First-principles data

ordered Mg0.5Zn0.5O (R-3m), +2.4% uniaxial strain along [0001], other dimensions held by PBE → mean nearest-neighbour distance 2.151 Å, smallest first-neighbour distance of magnesium 2.138 Å, first-shell Mg bond distance (max.) 2.138 Å